Crystal & Space group & System & expt. & Functional & Remark & Result \\
\hline
NiCr2Te4 & C2/m & (001) surface, 11.9 Å film & - & MACE-MPA-0 (machine-learned potential) & - & γ$_{surf}$ 0.80 J/m² \\
chalcopyrite copper indium sulfide(110) surface & I-42d, tetragonal & film 3.9 angstroms in thickness & CuInS2 (chalcopyrite, I-42d): electron affinity 4.04 eV & r2SCAN meta-GGA & - & EA 3.81 eV \\
PbMgO$_{2}$(100) surface & P4/nmm, tetragonal & film 6.0 angstroms in thickness & - & PBE+D3(BJ) & - & calculated bandgap 1.56 eV \\
alpha-cristobalite silica & - & H$_{\mathrm{i}}^{0}$ center, 24 atoms per supercell & - & DFT (PBE) & doubtful & largest on-site spin moment 0.380 Bohr magnetons \\
CsLiMoO4 & F-43m & Mg substituting for Li, 1 in 4 & - & r²SCAN+rVV10 & doubtful & net spin magnetization integrated over the cell 1 Bohr magnetons \\
Al$_{2}$RuN$_{3}$(010) surface & Pmmn, orthorhombic & film 4.2 angstroms in thickness & - & DFT (PBE) & doubtful: it includes the strain energy of another functional's geometry & γ$_{surf}$ 1.11 J/m² \\
spinel magnesium gallate & - & Mg$_{\mathrm{Ga}}^{0}$ center, 28 atoms per supercell & - & DFT (PBE) & - & largest on-site spin moment 0.089 Bohr magnetons \\
Hg$_{4}$SeTe$_{3}$ & Cm, monoclinic & - & - & DFT (PBE) & - & ΔH$_{f}$ -0.16 eV/atom \\
1T-hafnium diselenide & P-3m1, trigonal & sheet, 2 layers thick & - & DFT-LDA & - & ionisation energy 5.64 eV \\
2H-tantalum disulfide & P6$_{3}$/mmc, hexagonal & sheet, 4 layers thick & - & PBE+D3(BJ) & - & cleavage energy 0.59 J/m² \\
GaCr$_{3}$ & Pm-3n, cubic & Ge$_{\mathrm{Ga}}$ center, doped with 25% germanium & - & DFT (PBEsol) & - & cell length a 4.533 Å; average distance from the dopant site to its 12 nearest neighbors 2.532 Å; ΔV$_{atom}$/V$_{atom}$ -0.083 % \\
InSc$_{3}$N$_{4}$(100) surface & I4/mmm, tetragonal & film 6.8 angstroms in thickness & - & AM05 & - & ionisation energy 3.69 eV \\
Zn$_{5}$MgO$_{6}$ & C2, monoclinic & - & - & rigid-ion Morse (force field) & - & Hill shear modulus 36.55 GPa; Young's modulus (Voigt–Reuss–Hill average) 101.2 GPa \\
AlCo$_{2}$Ti(110) surface & P4/mmm, tetragonal & film 4.2 angstroms in thickness & - & DFT (PBE) & - & avg. NN distance r$_{NN}$ 2.418 Å; slab thickness d between the centres of the outermost atoms 2.322 Å; shortest interatomic distance 2.401 Å \\
Al$_{3}$InO$_{6}$ & R3, rhombohedral & - & - & SevenNet-l3i5 (machine-learned potential) & - & Hill shear modulus 105.5 GPa; Young's modulus (Voigt–Reuss–Hill average) 269.5 GPa; elastic stiffness constant C$_{11}$ 380.8 GPa; elastic stiffness constant C$_{12}$ 156.8 GPa; elastic stiffness constant C$_{13}$ 104.4 GPa; elastic stiffness constant C$_{33}$ 333.2 GPa \\
Mg2GeHfO6 & R3 & neutral Ge vacancy, 40-atom cell & - & DFT-LDA & - & calculated largest eigenvalue gap in the neighborhood of the Fermi level 3.653 eV; calculated energy gap between occupied and unoccupied states 0.000 eV \\